1. cubic NiSi2 (nickel disilicide) (Fm-3m), freestanding 1.24 nm thick membrane with (111) surface orientation, made, 12-atomic-layer slab, Si-terminated on both sides, unrelaxed spacing of 0.78 Å to the subsurface Ni layer, ordered N adlayer of 8 atoms/nm² on the top surface: r²SCAN (remark: not checked against measurements; the adsorbed layer is unstable against desorbing as molecules) E_ads per N atom (vs. ½ N2, negative = exothermic, ZPE excluded) 1.39 eV